Calculated properties

rev-vdW-DF2 run on Mg2Sc6C (space group Fm-3m), N-on-C substitution (NC), 1 in 4 finished: near-Fermi-level density of states (DOS, window half-width ≈ 0.4 eV) = 1.178 states/eV per atom
HISS+SOC run on bismuth oxyselenide (Bi2O2Se) (space group I4/mmm) finished: computed maximum bandgap in the neighbourhood of the Fermi energy = 1.207 eV, computed ε(lowest unoccupied) − ε(highest occupied) = 1.207 eV